Computed values

DFT (PBEsol) gives Pb5SeTe4 (space group C2/m) (+1% biaxial strain in the (010) plane) an elastic strain energy of 1.746 meV atom⁻¹ and a mean in-plane stress (negative in compression) of 0.854 GPa.